Simulation summary

Within PET-OMAD-S (machine-learned potential), a sheet of HfZrSe3Te (Pm) (1 layer) (remark: doubtful: it includes the strain energy of another functional's geometry) is found to have an energy of formation of -1.2 eV per atom. Within PBEsol, a Cr-for-Fe substitution in B2Co2FeNi (#8) (1 in every 6 substituted) is found to have a lattice constant a of 6.922 Å, a lattice constant b of 4.167 Å, a lattice constant c of 4.946 Å, a mean distance from the doped site to its 15 nearest neighbours of 2.448 Å and a change in volume per atom of 0.063 %. A sheet of WO2 (P63/mmc) (1 layer) was studied in LDA, where its ionization potential equals 6.7 eV. O6Sr2TiZr (#123) was studied in PBE+U, where its volume equals 14 Å³ per atom. A Ga-for-Li substitution in LiPd7 (#225) (1 in every 4 substituted) was studied in SevenNet-l3i5 (machine-learned potential), where its substitution energy equals -0.8 eV. Within PBEsol, the (0 0 1) facet of rock-salt hafnium nitride (#225) (d_slab = 9.0 Å) is found to have a work function of 2.2 eV. Experiment gives HfN (Fm-3m) a work function of 3.7 eV. Within PBE, HfNb2O8Zr (#89) is found to have a lattice constant a of 5.134 Å and a lattice constant c of 5.084 Å. zinc-blende aluminum arsenide (#216) was studied in PBEsol+D3(BJ), where its calculated band gap equals 1.3 eV. Experimentally, it has a band gap of 2.15 eV (300 K). A neutral Sb interstitial in Ga3AsSb2 (P3m1) (24-atom cell, from the pure elements) was studied in PBE, where its defect formation energy equals 2.9 eV. A Mo-for-Sn substitution (next to 6 S) in SSeSn (#156) (1 in every 8 substituted) was studied in LDA, where its calculated gap between filled and empty levels equals 0.000 eV. Within LDA, the (0 1 0) facet of CdNiPt2 (#12) (d_slab = 6.9 Å) is found to have a density of states within about 0.2 eV of the Fermi level of 1.322 states/eV per atom. Within WC, BrCoS (#59) (remark: doubtful: it includes the strain energy of another functional's geometry) is found to have an energy of formation of -0.6 eV per atom. Ga substituting for Si in MnP-type PdSi (Pnma) (25% Ga) was studied in PBEsol+SOC, where its density of states within about 0.4 eV of the Fermi level equals 0.245 states/eV per atom. Within revPBE, the (0001) facet of hexagonal lanthanum oxide (#164) (d_slab = 18.6 Å) (remark: doubtful: it includes the strain energy of another functional's geometry) is found to have a surface energy of 0.6 J/m². Neutral antisite Nb on the W sublattice (next to 4 Nb and 4 W) in NbW4 (#139) (W-rich environment, 25 atoms per supercell) was studied in PET-OMAD-S (machine-learned potential), where its defect formation energy equals 0.1 eV. Within PBEsol, a N-for-O substitution (site 1 of 2) in yttrium scandate (YScO3) (#155) (1 in every 18 substituted) is found to have a net spin moment of the cell of 1 μB and a largest spin moment on one atom of 0.508 μB. The neutral In vacancy in beta-indium monoselenide (biaxially strained by +1.5% in the (0001) plane, supercell of 32 atoms, indium-rich) was studied in MACE-MPA-0+D3(BJ) (machine-learned potential), where its defect formation energy equals 2.2 eV. The (1 0 0) facet of barium metatantalate (BaTa2O6) (#55) (d_slab = 12.2 Å) was studied in SevenNet-l3i5 (machine-learned potential), where its surface energy equals 0.7 J/m². The (0 1 0) facet of FeB-type hafnium monosilicide (d_slab = 5.6 Å) was studied in PBEsol, where its surface energy equals 2.1 J/m². Within PBE+D3(BJ), a neutral Zr self-interstitial in Hf2Se6Zr (#148) (36-atom host supercell, chemical potentials taken from the elemental phases) is found to have a defect formation energy of -1.5 eV. The (11-20) facet of CGeSi2 (#156) (d_slab = 8.7 Å) was studied in PBE, where its ionization potential equals 4.5 eV. ClILa10Sn6 (#162) was studied in PBEsol, where its volume equals 30 Å³ per atom. The (1 1 0) facet of rock-salt strontium oxide (d_slab = 3.6 Å) was studied in HSE06, where its electron affinity equals 1.2 eV. Experimentally, SrO (Fm-3m) has an electron affinity of 1 eV. An ultrathin sheet of S2Se2SnZr (#6) (2-layer slab) was studied in HSE03 (remark: doubtful: so small a gap may close between the k-points), where its calculated band gap equals 0.0 eV.